Simulation summary

Q: What does r2SCAN meta-GGA give for GdMg2Rh (Cmcm, orthorhombic) (remark: the magnetic order is undecided)?
A: The net moment is 0.0 μB per atom.

Task: estimate the r2SCAN+rVV10 result for ZrNbC2 (R-3m, rhombohedral).
Answer: net moment 0.0 μB per atom

Q: What does r2SCAN+rVV10 give for MnIn31Te16S32 (Cm) (remark: the magnetic order is undecided)?
A: The net moment is 0.1 μB per atom.

Q: What does r2SCAN meta-GGA give for Ir4Ge (Cmmm, orthorhombic)?
A: The net moment is 0.0 μB per atom.

Task: estimate the r2SCAN meta-GGA result for Y3Mg2Cu3 (Cmcm) (remark: the magnetic order is undecided).
Answer: net moment 0.1 μB per atom

Task: estimate the r2SCAN meta-GGA result for RuB4 (Pmmn).
Answer: net moment 0.0 μB per atom

Q: What does r2SCAN+rVV10 give for RbNa8Hg4 (I4/mmm, tetragonal)?
A: The net moment is 0.0 μB per atom.

Q: What does r2SCAN+rVV10 give for TaPt3 (Pmmn, orthorhombic)?
A: The net moment is 0.0 μB per atom.

Task: estimate the B3LYP result for Zn8In7GeP8S8 (R3m, rhombohedral) (remark: the magnetic order is undecided).
Answer: net moment 0.0 μB per atom

Task: estimate the r2SCAN meta-GGA result for HfZrO (P-31m, trigonal).
Answer: net moment 0.0 μB per atom

Q: What does r2SCAN+rVV10 give for BaAs2 (Pc, monoclinic)?
A: The net moment is 0.0 μB per atom.

Q: What does r2SCAN+rVV10 give for MnCu8 (I4/mmm, tetragonal)?
A: The net moment is 0.0 μB per atom.

Task: estimate the r2SCAN meta-GGA result for BaCuS3 (P21, monoclinic).
Answer: net moment 0.0 μB per atom

Q: What does r2SCAN meta-GGA give for Bi2Al4O9 (Pbam)?
A: The net moment is 0.0 μB per atom.

Q: What does r2SCAN meta-GGA give for Nb5Al3 (I4/mcm, tetragonal)?
A: The net moment is 0.0 μB per atom.

Q: What does r2SCAN+rVV10 give for cubic CaNbO3?
A: The net moment is 0.0 μB per atom.